Calculated properties

compound; symmetry; theory; result
RhGe2Te2Se2; C2/m, monoclinic; r2SCAN+rVV10; "states at the Fermi level per eV per atom of its element (Rh 4d) 0.25; states at the Fermi level per eV per atom of its element (Ge 4s) 0.050; states at the Fermi level per eV per atom of its element (Ge 4p) 0.090; states at the Fermi level per eV per atom of its element (Te 5s) 0.011; states at the Fermi level per eV per atom of its element (Te 5p) 0.38; states at the Fermi level per eV per atom of its element (Se 4p) 0.43"
SnSiP; Cmcm, orthorhombic; r2SCAN+rVV10; "states at the Fermi level per eV per atom of its element (Sn 5s) 0.048; states at the Fermi level per eV per atom of its element (Sn 5p) 0.21; states at the Fermi level per eV per atom of its element (Si 3p) 0.10; states at the Fermi level per eV per atom of its element (P 3p) 0.031"
SnV3S6; P6_322, hexagonal; r²SCAN; "states at the Fermi level per eV per atom of its element (Sn 5s) 0.039; states at the Fermi level per eV per atom of its element (Sn 5p) 0.086; states at the Fermi level per eV per atom of its element (V 3d) 1.01; states at the Fermi level per eV per atom of its element (S 3p) 0.078"
Sc5Pt2Ga5; C2/m, monoclinic; r²SCAN; "states at the Fermi level per eV per atom of its element (Sc 3d) 0.62; states at the Fermi level per eV per atom of its element (Pt 5d) 0.21; states at the Fermi level per eV per atom of its element (Ga 4s) 0.023; states at the Fermi level per eV per atom of its element (Ga 4p) 0.37"